Simulation summary

rev-vdW-DF2 gives Si₃H₈* → SiH₃SiH₂* + SiH₃* on the (111) face of NiSi, Ni/Si-terminated, with 1.9 acac nm⁻² preadsorbed (1.54 nm² cell, acac: acetylacetonate) (remark: this method missed its lab check on clean surfaces' barriers; the surface itself rearranges; only an estimate, as no saddle converged) a reverse activation barrier from the separately adsorbed products of 1.89 eV and an energy of the transition state relative to the gas-phase reactant of 0.20 eV.